At the RPBE + dilute-defect thermodynamics level, monoclinic CuAl (C2/m, no. 12) (0.2 at.% excess Al, monoclinic angle β = 125°) (remark: the same calculation in r2SCAN missed its lab check on diffusion in compounds; a lower path may exist) shows an Arrhenius activation energy of Da for the Al antisite-vacancy pair at 300 °C, including defect formation and migration of 1.16 eV and an Arrhenius activation energy of Da for the Cu antisite-vacancy pair at 300 °C, including defect formation and migration of 3.18 eV.